DFT-r2SCAN run on Heusler Pd₂ZrAl finished: density = 8.30 g/cm³, energy above competing phases = 27 meV/atom, cohesive energy = 5.20 eV/atom, states at Fermi level = 0.64 per eV per atom
DFT-PBE run on half-Heusler MgCuBi in F-43m finished: density = 7.39 g/cm³, energy above competing phases = 8 meV/atom, cohesive energy = 2.64 eV/atom, states at Fermi level = 0.20 per eV per atom
r²SCAN+rVV10 run on rhombohedral LaSeBr in R3̄m finished: density = 5.33 g/cm³, energy above competing phases = 59 meV/atom, cohesive energy = 5.08 eV/atom
r²SCAN+rVV10 run on tetragonal Cs₂CaCl₄ in I4/mmm finished: density = 3.05 g/cm³, energy above competing phases = 7 meV/atom, cohesive energy = 3.87 eV/atom
DFT-r2SCAN run on rhombohedral Er₅Pt₄ in R3̄m finished: density = 13.44 g/cm³, states at Fermi level = 0.584 per eV per atom
DFT-r2SCAN run on rhombohedral Ra₂FeNbO₆ in R3̄m finished: density = 8.23 g/cm³, energy above competing phases = 6 meV/atom, cohesive energy = 5.86 eV/atom
r²SCAN+rVV10 run on orthorhombic Zr₂Ga₂SiTe in Cmcm finished: density = 6.88 g/cm³, cohesive energy = 4.94 eV/atom, states at Fermi level = 0.323 per eV per atom
DFT-PBE run on coloradoite (HgTe) finished: density = 7.41 g/cm³, energy above competing phases = -175 meV/atom, cohesive energy = 1.47 eV/atom, states at Fermi level = 0.01 per eV per atom [experiment: density 8.17 g/cm³, cohesive energy 1.6 eV per atom (298 K)]